DFT results

Ba-Ir-In-Sn compound BaIrInSn (No. 160) by DFT (r2SCAN) => G 26.1 GPa, tensile modulus 68.6 GPa, Poisson ratio (ν) 0.32, density 8.24 g/cc, bulk modulus 57.9 GPa, universal anisotropy factor A_U 0.36
lanthanum platinum germanide La3Pt8Ge3 (No. 12) by DFT (r2SCAN) => G 38.1 GPa, tensile modulus 104 GPa, Poisson ratio (ν) 0.37, density 13.3 g/cc, bulk modulus 130 GPa, universal anisotropy factor A_U 0.53
Ba2RhHfO6 (Fm-3m) by DFT (r2SCAN) => G 96.7 GPa, tensile modulus 245 GPa, Poisson ratio (ν) 0.27, density 7.97 g/cc, bulk modulus 174 GPa, universal anisotropy factor A_U 0.04
Ba-Zn-Ga compound Ba5Zn4Ga (No. 123) by DFT (r2SCAN) => G 16.6 GPa, tensile modulus 40.5 GPa, Poisson ratio (ν) 0.22, density 5.00 g/cc, bulk modulus 24.0 GPa, universal anisotropy factor A_U 0.16